Simulation summary

| Crystal | Space group | measured | Theory | Result |
|---|---|---|---|---|
| Na2Sb2(C2O4)F6 | C2/c | - | r2SCAN meta-GGA | electron effective mass 8.20 mₑ |
| monoclinic ordered Mg1.5Zn3.5Au2 | No. 12 | - | r2SCAN meta-GGA | average volume per atom 16 Å^3/atom |
| zinc-blende HgSe | F-43m | - | r²SCAN+rVV10 | average Hg Bader charge 0.43 e; average Se Bader charge -0.43 e |
| La6RuBi2 | P-62m | - | r²SCAN+rVV10 | absolute value of the nuclear quadrupole coupling constant of bismuth 48.9 MHz; highest Bi NQR frequency 7.58 MHz |
| K6OSe2 | P-3m1 | - | r²SCAN+rVV10 | shortest K–O bond length 2.55 Å; shortest K–Se bond length 3.35 Å |
| monoclinic La2YB10O19 | No. 5 | - | r2SCAN meta-GGA | occupation n_2p per B atom 0.6; mean energy of the filled boron 2p states measured from the Fermi level -10.06 eV; occupation n_2p per O atom 4.0; mean energy of the filled oxygen 2p states measured from the Fermi level -8.27 eV |
| cubic Cs2PaNpSe6 | No. 225 | - | r²SCAN+rVV10 | shortest Pa–Se bond length 2.74 Å; shortest Np–Se bond length 2.77 Å; shortest Cs–Se bond length 3.89 Å |
| orthorhombic Sc2MgN | No. 63 | - | r2SCAN meta-GGA | average Bader volume per Sc atom 13.3 Å3; average Bader volume per Mg atom 26.6 Å3; average Bader volume per N atom 15.2 Å3 |
| hexagonal ScPd2Al3 | No. 191 | - | r2SCAN meta-GGA | occupation n_3d per Sc atom 1.7; mean energy of the filled scandium 3d states measured from the Fermi level -1.74 eV; occupation n_4d per Pd atom 9.3; mean energy of the filled palladium 4d states measured from the Fermi level -3.97 eV; occupation n_3p per Al atom 2.4; mean energy of the filled aluminum 3p states measured from the Fermi level -3.56 eV |
| monoclinic CoIr | No. 10 | - | r2SCAN meta-GGA | DOS at the Fermi level 1.02 per eV per atom |
| hexagonal CsCr3F9 | No. 191 | - | HSE06 hybrid DFT | calculated band-gap energy 0.0 eV |
| orthorhombic CuAu5 | No. 65 | - | r2SCAN meta-GGA | elastic modulus c44 30.6 GPa; elastic modulus c55 42.5 GPa; elastic modulus c66 21.6 GPa |
| hexagonal Ni2Al5 | No. 194 | - | r2SCAN meta-GGA | Re(ε) at 633 nm 2.0; imaginary part of the relative permittivity at 633 nm 32 |
| pucherite (BVO) | - | BiVO4 (C2/c): bulk modulus 150 GPa | r2SCAN meta-GGA | dE_g/dP -38.2 meV/GPa; calculated volumetric deformation potential of the energy gap 3.34 eV; calculated volume deformation potential of the minimum direct band gap 3.56 eV; bulk modulus B 87.3 GPa |
| monoclinic AgGeSbO5 | No. 15 | - | r2SCAN meta-GGA | VB1–VB2 splitting 0.01 eV |
| monoclinic Na2CuSbS3 | No. 14 | - | r2SCAN meta-GGA | absolute value of the nuclear quadrupole coupling constant of antimony 332 MHz; highest Sb NQR frequency 99.1 MHz |
| YPd2B2C | I4/mmm | - | r2SCAN meta-GGA | maximum ρλ over the transport axes 11.2 ×10⁻¹⁶ Ω m² |
| UAu2Si2 | I4/mmm | - | r2SCAN meta-GGA | heat of formation -0.4 eV/atom |
| tetragonal YFe2Ga2B | No. 123 | - | r2SCAN meta-GGA | shortest Fe–B bond length 2.00 Å; shortest Fe–Ga bond length 2.49 Å; shortest Y–B bond length 2.73 Å |
| monoclinic AgCd(SO4)2 | No. 12 | - | r2SCAN meta-GGA | shortest S–O bond length 1.46 Å; shortest Ag–O bond length 2.11 Å; shortest Cd–O bond length 2.24 Å |
| tetragonal Fe4Rh5Pt | No. 123 | - | r2SCAN meta-GGA | absolute local spin moment on Fe including SOC 3.40 Bohr magnetons; absolute local spin moment on Rh including SOC 1.07 Bohr magnetons; absolute local spin moment on Pt including SOC 0.35 Bohr magnetons; net spin moment with SOC 18.88 μB per formula unit |
| (NO2)IrF6 | Cmmm | - | r²SCAN+rVV10 | average volume per atom 12 Å^3/atom |
| orthorhombic Sc3Se2S | No. 71 | - | r2SCAN meta-GGA | occupation n_3d per Sc atom 2.0; mean energy of the filled scandium 3d states measured from the Fermi level -3.31 eV; occupation n_4p per Se atom 4.8; mean energy of the filled selenium 4p states measured from the Fermi level -5.07 eV; occupation n_3p per S atom 4.7; mean energy of the filled sulfur 3p states measured from the Fermi level -5.85 eV |
| YHfPd4Al2 | P-6m2 | - | r2SCAN meta-GGA | shortest Pd–Al bond length 2.59 Å; shortest Hf–Pd bond length 2.84 Å; shortest Y–Pd bond length 2.95 Å |
| orthorhombic GdFe2AsN | No. 63 | - | r2SCAN meta-GGA | occupation n_5d per Gd atom 1.8; mean energy of the filled gadolinium 5d states measured from the Fermi level -3.62 eV; occupation n_4f per Gd atom 7.1; mean energy of the filled gadolinium 4f states measured from the Fermi level -5.59 eV; occupation n_3d per Fe atom 6.6; mean energy of the filled iron 3d states measured from the Fermi level -3.25 eV |
| monoclinic FeNi8B2 | No. 12 | - | r2SCAN meta-GGA | shortest Ni–B bond length 2.02 Å; shortest Fe–Ni bond length 2.33 Å |
| orthorhombic SrPd2P | No. 62 | - | r2SCAN meta-GGA | Re(ε) at 633 nm 7.8; imaginary part of the relative permittivity at 633 nm 14 |
| orthorhombic CoPt2Zn | No. 65 | - | r2SCAN meta-GGA | Co 3d contribution to N(EF) in states per eV per Co atom 0.78; Pt 5d contribution to N(EF) in states per eV per Pt atom 0.22; Zn 3d contribution to N(EF) in states per eV per Zn atom 0.009 |
| trigonal RbCaScCl6 | No. 163 | - | r²SCAN+rVV10 | density-of-states mass of conduction electrons 31 mₑ; effective density of states in the conduction band at 300 K 4.3e+21 per cm³; E_CB2 − E_CB1 0.00 eV; effective mass of holes 14 mₑ; m*_DOS,h 18 mₑ; valence-band effective DOS at 300 K 1.9e+21 per cm³ |
| trigonal Zr4CSb2As | No. 164 | - | r2SCAN meta-GGA | occupation n_4d per Zr atom 3.1; occupation n_2p per C atom 3.3; mean energy of the filled carbon 2p states measured from the Fermi level -2.79 eV; occupation n_5s per Sb atom 1.5; mean energy of the filled antimony 5s states measured from the Fermi level -9.57 eV; occupation n_5p per Sb atom 3.6 |
| orthorhombic RbAlCrF6 | No. 74 | - | r²SCAN+U | electron effective mass 5.20 mₑ |
| trigonal LaPdPtGa | No. 164 | - | r2SCAN meta-GGA | heat of formation -1.0 eV/atom |